DFT-r2SCAN gives Cu15O8 (R-3m) a net moment of 0.00 μB per atom.
r2SCAN+rVV10 predicts that monoclinic HgLi4P2 (Cc, no. 9) has a net moment of 0.00 μB per atom.
DFT-r2SCAN gives trigonal Al4AgY3Ba4O15 (P3m1, no. 156) a net moment of 0.00 μB per atom.
DFT-r2SCAN gives Sc4Rh3Ir (Im-3m) a net moment of 0.00 μB per atom.
DFT-r2SCAN predicts that monoclinic RhYB2O6 (C2/c, no. 15) has a net moment of 0.00 μB per atom.
DFT-r2SCAN predicts that orthorhombic Nb2LaO6 (Pmma, no. 51) (remark: the magnetic order is undecided) has a net moment of 0.05 μB per atom.
DFT-r2SCAN gives orthorhombic ZrRbCsTe3 (Pbcm, no. 57) a net moment of 0.00 μB per atom.
DFT-HSE06 gives cubic Sc2MgO4 (Fd-3m, no. 227) a net moment of 0.00 μB per atom.
HSE06+D3 gives WMo3S8 (Pmmn) a net moment of 0.00 μB per atom.
DFT-r2SCAN predicts that orthorhombic OsCoRe3 (Cmcm, no. 63) has a net moment of 0.00 μB per atom.
DFT-r2SCAN predicts that hexagonal PdMg2 (P6_222, no. 180) has a net moment of 0.00 μB per atom.
DFT-PBEsol gives rhombohedral AuCoO2 (R-3m, no. 166) a net moment of 0.00 μB per atom.
DFT-r2SCAN predicts that hexagonal Sn4GaDy3 (P-6, no. 174) (remark: 4f moments left out) has a net moment of 0.00 μB per atom.
DFT-PBEsol gives V2CTe (P63/mmc) a net moment of 0.00 μB per atom.
r2SCAN+rVV10 predicts that Rb2CN2 (Immm) has a net moment of 0.00 μB per atom.
r2SCANh gives orthorhombic AlGaCdSiAs4 (P222_1, no. 17) a net moment of 0.00 μB per atom.
DFT-r2SCAN predicts that hexagonal TaNaS2 (P-6m2, no. 187) has a net moment of 0.00 μB per atom.
DFT-r2SCAN predicts that tetragonal AlGaZnS4 (I-4, no. 82) has a net moment of 0.00 μB per atom.
r2SCAN+U+rVV10 gives triclinic Ni3Rb2O7 (P-1, no. 2) a net moment of 0.00 μB per atom.
r2SCAN+rVV10 predicts that orthorhombic GeIrSe (Pbca, no. 61) has a net moment of 0.00 μB per atom.
DFT-r2SCAN gives Fe2Ga5Ge (P-1) a net moment of 0.00 μB per atom.
r2SCAN+rVV10 gives KNaGa2Bi2Sb6 (Pmn21) a net moment of 0.00 μB per atom.
DFT-r2SCAN predicts that MnCoZn2 (Immm) has a net moment of 1.27 μB per atom.
rev-vdW-DF2 predicts that WMoTe2Se2 (P-6m2) has a net moment of 0.00 μB per atom.
optB88-vdW predicts that tetragonal Bi2SnIn (P-4m2, no. 115) has a net moment of 0.00 μB per atom.
r2SCAN+rVV10 predicts that tetragonal Be5Li2P4 (P-42m, no. 111) has a net moment of 0.00 μB per atom.
DFT-r2SCAN gives tetragonal V4P7 (P-4m2, no. 115) (remark: the magnetic order is undecided) a net moment of 0.00 μB per atom.
DFT-HSE06 predicts that rhombohedral Ta2ScCaO3N3 (R3, no. 146) has a net moment of 0.00 μB per atom.
DFT-r2SCAN gives orthorhombic Si (Imma, no. 74) a net moment of 0.00 μB per atom.
PBE0 predicts that OF2 (Aea2) has a net moment of 0.00 μB per atom.
DFT-HSE06 gives tetragonal PtS (P4_2/mmc, no. 131) a net moment of 0.00 μB per atom.
DFT-r2SCAN gives SrHg3Ti4O12 (R-3) a net moment of 0.00 μB per atom.